Crystal, Symmetry, Case, Functional, Formation energy from the elements [eV per atom]
Cs3AgI4 (cesium silver iodide), "P-421c, No. 114", -, PBE, -1.2
Li2SrSiS4, "I-42m, No. 121", -, r2SCAN+rVV10, -1.6
BaSn2 intermetallic, "P21/m, No. 11", no spin, PBE, -0.5
PNH3Cl3, "Cm, No. 8", -, r2SCAN+D4, -0.6
Ta3N4 (tantalum nitride), "P21/m, No. 11", -, PBE, -1.1
SrTlP, P63/mmc, -, r2SCAN, -0.5
Pb3TiO5, P1, -, r2SCAN+rVV10, -2.0
TaVN2 (tantalum vanadium nitride), "P63/mmc, No. 194", -, r2SCAN, -1.3
Ag3V2F14, C2/m, -, r2SCAN+U, -2.2
NbCoPd2, I4/mmm, -, r2SCAN, -0.2
Lu3ScPt5 intermetallic, "P-62m, No. 189", -, PBE, -1.1
LiSr2AuP2 (lithium strontium gold phosphide), "P-6m2, No. 187", -, r2SCAN+rVV10, -1.1
NaCoSnO4 (sodium cobalt tin oxide), "P3, No. 143", -, r2SCAN, -1.6
V6Ge2C, C2/m, -, r2SCAN, -0.4
As4O4Cl12, P-1, -, r2SCAN, -0.8
CoFeTeO6, "P42nm, No. 102", -, r2SCAN+U, -1.3